Q: What does optB88-vdW on rev-vdW-DF2 geometries give for an ordered monolayer of the phosphonic acid C12H27O3P (R-PO(OH)2 → RPO3H* + ½ H2, R = dodecyl) on bare WC(0001), ending in W (remark: not checked against measurements; a small difference, which magnifies errors)?
A: The reaction energy per additional molecule as coverage goes from 3.42 to 3.90 nm⁻² (negative if favourable) is -5.1 eV and the reaction energy per additional molecule as coverage goes from 3.90 to 4.55 nm⁻² (negative if favourable) is -5.8 eV.